the reaction SiO* → O* + Si* on Mo(321) | harmonic transition-state theory on rev-vdW-DF2 (remark: this method missed its lab check on barriers; the barrier may be too low, as DFT didn't follow the whole path) | log10 of the forward rate constant in s⁻¹ (200 °C) 8.7 | log10 of the forward rate constant in s⁻¹ (300 °C) 9.5 | log10 of the forward rate constant in s⁻¹ (400 °C) 10.0 | log10 of the backward rate constant in s⁻¹ (300 °C, per site at unit coverages) 5.5 | log10 of the reaction probability per collision from the gas (300 °C) 0.0
Si2H6* decomposition to SiH3SiH2* + H* on the Si termination of C49-TiSi2(021) in the a < c < b cell setting | harmonic transition-state theory on optB88-vdW//rev-vdW-DF2 (remark: the same calculation in rev-vdW-DF2 missed its lab check on barriers) | log10 of the forward rate constant in s⁻¹ (200 °C) 11.7 | log10 of the forward rate constant in s⁻¹ (300 °C) 11.9 | log10 of the forward rate constant in s⁻¹ (400 °C) 12.0 | log10 of the backward rate constant in s⁻¹ (300 °C, per site at unit coverages) 4.3 | log10 of the reaction probability per collision from the gas (300 °C) -1.0